HISS gives oxygen vacancy (V_O) close to the interface between amorphous SiO2 and amorphous InGaZnO4 (distance from interface 2 into the amorphous SiO2: 5.6 Å) (remark: one site in one model; a metastable level in HSE06; the same calculation in HSE06 missed its lab check) a +1/0 trap level above the valence band edge of amorphous InGaZnO4 of 1.18 eV.